{"compound": "Ir3Co", "space_group": "#139", "method": "r²SCAN-L", "net magnetic moment μ [μ_B/atom]": 0.5}
{"compound": "Ag3GeS4", "space_group": "I-42m", "method": "DFT-r2SCAN", "density of states within about 0.4 eV of the Fermi energy [states/eV per atom]": 0.532}
{"compound": "MgNb2Ir3 (101)", "space_group": "#123", "system": "t_film = 11.3 Å", "method": "DFT-PBEsol", "work function Φ [eV]": 4.2}
{"compound": "2H-ScCuO2", "space_group": "#194", "system": "point defect Lu_Sc, doped with 12.5% lutetium", "measured": "undoped ScCuO2 (phase not stated): optical gap = 3.3 eV", "method": "DD-PBE0", "computed largest eigenvalue gap in the neighborhood of the Fermi level [eV]": 3.865, "computed HOMO-LUMO gap [eV]": 3.865}